formula  symmetry  case  theory  remark  result
amorphous In-Zn oxide (In:Zn = 1:1)  -  O atom (bonded to 3 In and 1 Zn at 1.92 to 2.20 Å), defect-free, quenched sample 3  DFT (r2SCAN)  such values missed their lab check; a learned potential made the glass  ¹⁷O quadrupolar coupling constant C_Q -1.18 MHz; quadrupole asymmetry parameter η 0.70
a-SiO2 with a surface OH coverage of 4.1 per nm²  -  reaction O-H* + EtI → O-C2H5* + HI (EtI = iodoethane), surface cell area 1.45 nm², p = 10 Pa  transition-state theory on r2SCAN+rVV10  this method missed its lab check on sticking probabilities; one patch of a glass that a learned potential made; the slab has a lower form  log10(net TOF / s⁻¹) at 150 °C, without competing reactions -14.6; log10(net TOF / s⁻¹) at 250 °C, without competing reactions -11.7; log10(net TOF / s⁻¹) at 350 °C, without competing reactions -9.7; log10(net TOF / s⁻¹) at 450 °C, without competing reactions -8.2
amorphous TiO2 with 4.1 OH per nm², carrying the product of O-H* + MoF6 → O-MoF5* + HF (with that O pulled off the surface in the product's settled form)  -  H2 adsorbed, in-plane cell area 1.46 nm²  transition-state theory on ωB97M-V//r2SCAN+rVV10  not checked against measurements; one patch of a glass that a learned potential made; the precursor's own reaction is doubtful; the reference surface relaxed to a lower form  base-10 logarithm of the rate constant for desorption of the intact molecule in s⁻¹ at 150 °C 12.2; base-10 logarithm of the rate constant for desorption of the intact molecule in s⁻¹ at 250 °C 12.1; base-10 logarithm of the rate constant for desorption of the intact molecule in s⁻¹ at 350 °C 12.0; base-10 logarithm of the rate constant for desorption of the intact molecule in s⁻¹ at 450 °C 11.9
gaseous PtOF⁻  -  triplet, anion of: fluorooxoplatinum  ωB97M-V//ωB97X-D3(BJ)  the singlet is spin-contaminated, so the true gap is probably about twice this  electronic energy of the singlet state with respect to the triplet state 0.35 eV
the gas-phase reaction NbO(OH)3 → NbO(OH)2 + OH  -  -  a collision-limit estimate on PBE0-D3(BJ)  not checked against measurements  log10(k∞,max/s⁻¹) at 200 °C -35.2; log10(k∞,max/s⁻¹) at 300 °C -25.8; log10(k∞,max/s⁻¹) at 400 °C -19.3
4-formula-unit SrTiO3 perovskite supercell with 1 Na substituted for Sr and 1 F for O  -  zero-stress geometry with Cm symmetry, lowest-energy atomic arrangement found, axes chosen so that a_pc ≤ b_pc ≤ c_pc  r2SCAN+rVV10  this method missed its lab check; the cell is polar, so this may be a frozen ferroelectric's response; omits the quantum motion that keeps real SrTiO3 non-polar  frequency of the a-polarised soft phonon 145 cm-1; b-axis soft-mode frequency 72 cm-1; soft-mode frequency (E ∥ c) 187 cm-1; soft-mode fraction of the ionic dielectric tensor component ε_ion,aa 0.26; soft-mode fraction of the ionic dielectric constant along b 0.47; relative contribution of the soft mode to the lattice dielectric constant along c 0.20
aqueous-phase Ge–H hydrolysis of Ge(OH)3-H by H2O  -  extra explicit H2O: 3, medium: pure water, mechanism: associative  ωB97M-V/C-PCM//B3LYP-D4  this method missed its lab check; in ωB97M-V/SMD it lies below a neighboring minimum, so is no barrier from that side  ΔG‡(TS1) relative to separated reactants (Ge–O formation + 2 H transfers, 25 °C) 78.1 kJ mol⁻¹
cubic boron nitride  -  titanium dopant on a boron site, 1E20 defects/cc, defect charge +1, free-carrier scattering off  r2SCAN + T-matrix and Boltzmann transport  this method missed its lab check on dopants that give free carriers; the defect's scattering is probably a little low  mode-averaged phonon-defect scattering rate at 3 THz with only the interatomic force constants (IFCs) perturbed 0.61 ns⁻¹; mode-averaged phonon-defect scattering rate at 4 THz with only the interatomic force constants (IFCs) perturbed 2.1 ns⁻¹; mode-averaged phonon-defect scattering rate at 6 THz with only the interatomic force constants (IFCs) perturbed 16 ns⁻¹; mode-averaged phonon-defect scattering rate at 8 THz with only the interatomic force constants (IFCs) perturbed 99 ns⁻¹; mode-averaged phonon-defect scattering rate at 12 THz with only the interatomic force constants (IFCs) perturbed 250 ns⁻¹; mode-averaged phonon-defect scattering rate at 16 THz with only the interatomic force constants (IFCs) perturbed 130 ns⁻¹
initially bare MgO(100), after adsorbing 0.7 HF per nm²  -  1.41 nm² cell  r2SCAN+rVV10  from a provisional projection  arithmetic mean of the F-Mg ICOHP over added F atoms bonded to 1 Mg -1.32 eV; ICOBI-derived mean bond order of F–Mg bonds formed by added F having 1 Mg in the first coordination shell 0.12
model 2 of an O vacancy with added 2 F near the a-SiO2/a-InGaZnO4 interface  -  d_int = 3.2 Å (in a-InGaZnO4, from interface #1)  hybrid DFT (HSE06)  one site in one model  total spin magnetization in charge state 0 0.00 μ_B
Mn-doped m-Hf0.5Zr0.5O2 (P21/c), 3.12 cat% Mn, with 1.56% compensating O vacancies  -  stress-free, Zr16Hf15MnO63 SQS supercell, one configuration  DFT (LDA)  -  one third of the trace of the static dielectric tensor at fixed strain 18.3; smallest principal value of ε_r^S (static) 15.3; middle principal static relative permittivity at fixed strain 19.1; largest principal static dielectric constant at fixed strain 20.6
InGaZnO4 in a low-density amorphous state at 4.75 g/cm³  -  O atom (neighbours Zn at 1.89 Å (which has 3 O), Ga at 1.92 Å (4 O), Ga at 2.13 Å (5 O), In at 2.22 Å (5 O); 1.81 Å from the defect) at an O vacancy (charge +2; the missing O was bonded to 1 In, 1 Ga and 2 Zn; nearest metals Zn at 2.0 Å, Ga at 2.1 Å, Zn at 2.1 Å, In at 2.9 Å and Zn at 3.1 Å)  DFT (r2SCAN)  such values missed their lab check; a learned potential made the glass  ¹⁷O quadrupolar coupling constant C_Q -1.93 MHz; quadrupole asymmetry parameter η 0.82
the reaction SiF2I* → SiF2* + I* on Ni/Si-terminated NiSi(010) (axes b < a < c)  -  -  harmonic transition-state theory on rev-vdW-DF2  this method missed its lab check on barriers  lg(k_fwd/s⁻¹) at 200 °C 10.7; lg(k_fwd/s⁻¹) at 300 °C 11.1; lg(k_fwd/s⁻¹) at 400 °C 11.3; base-10 logarithm of the per-site reverse rate constant in s⁻¹ at 300 °C and unit coverages 6.0
bare NiAl(110)  -  surface Al atom (bonded to 6 Ni and 2 Al, and to F of the adsorbate; 0.3 Å above the adsorbate-free surface's top heavy atom) beside reacted hexafluorobutadiene (split into 2 × F (on Al) and C4F4 (on Al and Ni)), coverage 1.08 per nm²  PBEsol ΔSCF on r2SCAN+rVV10 geometries  its lab check passed, but had no case like this; its calibration, in a metal, may not carry over; other products may be lower  binding energy of the Al 2p3/2 photoemission line (zero at the Fermi level, calibrated using one measured line) 72.62 eV
rutile-structured SnO2 (110) surface without adsorbates  -  etch step HBr(g) → Br (on 1 Sn) + H (on 1 O) (HBr splitting its H-Br bond, starting over Sn and O), A_cell = 1.29 nm²  r2SCAN+rVV10  not checked against measurements; no saddle was found; sensitive to the slab's thickness  kinetic barrier from the starting point of the reaction pathway 0.00 eV
gaseous Mg(NH2)(OiPr)  -  name: amido(isopropoxo)magnesium  r2SCAN-D4//ωB97X-D3(BJ)  not checked against measurements  vertical ionisation energy (VIE) 8.06 eV; first adiabatic ionization energy 8.13 eV; AEA 0.49 eV; vertical detachment energy (VDE) of the anion 1.08 eV
4H-SiC  P63mc  F on C's site next to N on C's site, in its lowest form at each charge  DD-r2SCAN  not checked against measurements  relaxation volume of the defect with charge 0 5.4 Å³; slope of the defect formation energy versus biaxial strain in the (001) plane (tensile positive) for charge state 0 61 meV/%; rate of change of the formation energy with uniaxial-stress tensile strain along [100], q = 0, lowest value over orientations -40 meV/%; highest slope of formation energy vs. tensile strain among defect orientations, uniaxial stress along [100], charge 0 125 meV/%
a-Si3N4 surface bearing 4.3 NH2 groups and 4.3 NH groups per nm²  -  reaction [C2H3O2]* + HfCp(NMe2)3 → NMe2* + [C2H3O2]Hf(C5H5)(NMe2)2 (HfCp(NMe2)3 = (cyclopentadienyl)tris(dimethylamido)hafnium) at a full inhibitor layer of acetic acid (bound by AcOH + NH2* → C2H3O2* + NH3; 4.3 per nm²), less one molecule per cell,, surface cell area 1.16 nm², p = 10 Pa  transition-state theory on optB88-vdW//r2SCAN+rVV10  not checked against measurements; from a constrained structure, not a true saddle; its edge-sharing tetrahedra may be unusually reactive; one patch of a glass that a learned potential made; the slab has a lower form; with estimated vibrations  decadic logarithm of the rate coefficient in s⁻¹ for reaction out of the adsorbed state at 250 °C -6.0
thermal ALD of Mo on Mo(321) from Mo(CO)6, then N2H4  -  doses: 10 Pa for 2 s then 100 Pa for 10 s, with 5 s purges  a mean-field microkinetic model on r2SCAN+rVV10//rev-vdW-DF2 (worse than guessing on published processes)  this model missed its lab check; every site acts as a step edge in the model; the model has no sink for the precursor's carbon, so any that stays limits growth; saturation is unsure, as dense layers rebuild the surface; unlimited, CVD-like growth from an endless supply of gas, with solid C favoured  net Mo gain per ALD cycle at a substrate temperature of 400 °C 3600 atoms/nm²
gas-phase reaction ZnMe(OEt) → ZnMe + OEt  -  -  PBE0-D3(BJ)  not checked against measurements  BDE_298 341.5 kJ mol⁻¹; reaction entropy ΔS_r (298 K, 1 bar) 153 J/(mol K)
tetragonal (P42/nmc) Hf0.5Zr0.5O2 with Ba on 3.12% of the cation sites and compensating vacancies on 1.56% of the O sites  -  clamped to the polar phase's (001) plane at -1% biaxial strain, in its own lowest orientation, one quasi-random Zr16Hf15BaO63 cell  r2SCAN+rVV10  the tetragonal cell is distorted, and is tetragonal only on average  V per cation 33.56 Å³; mean of the two in-plane normal stresses (positive in tension) -2.4 GPa
one O2 molecule on free-standing monolayer 1H-MoS2 with one S vacancy in the upper face  -  in its physisorption well on the upper side  r2SCAN+rVV10  the molecule can also react with the sheet  O-O bond length in the molecule 1.226 Å; maximal single-atom displacement in the host sheet 0.00 Å; total m_spin 2 μ_B
clean (2×2)-reconstructed GaN(000-1) with gallium adatoms  -  reaction H2(g) → H* + H* (dissociative adsorption; H goes to the N rest atom and H to the Ga adatom) at an adatom and the nearest rest atom (bare Ga and bare N), in-plane supercell area 1.05 nm²  rev-vdW-DF2//r2SCAN+rVV10  r2SCAN+rVV10 missed its lab check on barriers  E_a from the adsorbed state 0.29 eV; relative energy of the transition state (zero = separated reactants) 0.20 eV; reverse activation energy 2.81 eV
gas-phase abstraction Rh(cod)Cp + CH3 → Rh(cyclo[CH2CH2CHCHCH2CHCHCH])Cp + CH4  -  cod: 1,5-cyclooctadiene  transition-state theory with Eckart tunneling on PBE0-D3(BJ)//ωB97X-D3(BJ)  not checked against measurements  log10 k_HPL at 100 °C (k in cm³/molecule/s) -15.3; log10 k_HPL at 200 °C (k in cm³/molecule/s) -14.9; log10 k_HPL at 300 °C (k in cm³/molecule/s) -14.6; log10 k_HPL at 400 °C (k in cm³/molecule/s) -14.4
single Mo atom on suspended single-layer 1T-PtSe2 with one V_Se in the top face  -  at the saddle point for penetration through the sheet  r2SCAN+rVV10  -  sheet distortion energy (E_dist) 1.03 eV
gas-phase reaction WF5(NH2) → WF5 + NH2  -  -  PBE0-D3(BJ)  -  initial-state W-N bond length for the ligand that is lost 1.930 Å; total Wiberg-Mayer bond order to the leaving ligand 1.12; relaxed force constant of the breaking bond 444 N/m; net Bader charge on the leaving group in the reactant -0.34 e; electronic bond dissociation energy without fragment relaxation 432 kJ mol⁻¹
alpha-Al2O3  R-3c  interstitial O, charge -2, C2 symmetry, local vibrational mode: the 2nd highest of 2, mostly of atoms other than the defect's O  PBEsol at r2SCAN's lattice  its lab check passed, but had no case like this  harmonic frequency calculated in the 80-atom host supercell with one k-point 926 cm-1
gaseous PdH2  -  name: palladium dihydride  ωB97X-D3(BJ)  a species has a lower, rearranged form  mode 1 harmonic frequency (3 modes sorted low to high) 727 cm-1; mode 2 harmonic frequency (3 modes sorted low to high) 1753 cm-1; mode 3 harmonic frequency (3 modes sorted low to high) 1883 cm-1
amorphous In2O3 (a-In2O3)  -  In atom (neighbours O at 2.11, 2.13, 2.14, 2.14 and 2.25 Å; nearest metal In at 3.18 Å; 2.17 Å from the defect) at an O vacancy (charge +1; the missing O was bonded to 4 In; nearest metals In at 1.9 Å, In at 2.2 Å, In at 2.2 Å, In at 2.7 Å and In at 4.0 Å)  LAK on r2SCAN geometries  a learned potential made the glass; it may ionize in a larger cell; this form is never the stable one in HSE06  N_s↑ − N_s↓ in the atom's PAW sphere 0.004 electrons; on-site p spin magnetisation within the PAW radius 0.003 electrons; on-site d spin population (PAW sphere) 0.004 electrons
gaseous InMe(NHtBu)  -  name: (tert-butylamido)(methyl)indium  binary-encounter-Bethe (BEB) theory on Hartree-Fock orbitals with an ωB97M-V threshold  not checked against measurements  total electron-impact ionization cross section at the peak 20.2 Å²; energy of the electron-impact ionisation cross-section maximum 74 eV
an isolated pair of neutral Ti and W atoms  -  lowest electronic state found, relative to the separate atoms  scalar-relativistic LDA  not checked against measurements; lacks spin-orbit coupling, which matters here  pair interaction energy at an interatomic distance of 1.6 Å -1.815 eV; pair interaction energy at an interatomic distance of 1.8 Å -5.056 eV; pair interaction energy at an interatomic distance of 2 Å -5.655 eV
ZrO2:(Al,F) in the polar Pca2₁ phase, 6.25% cation-site Al and 3.12% anion-site F  -  cell relaxed to zero stress, single Zr30Al2O62F2 SQS, all units switched together through Pbcm, oxygen penetrating the cation planes  HSE06 on r2SCAN+rVV10 geometries  not checked against measurements  polarization reversal barrier 155.1 meV per formula unit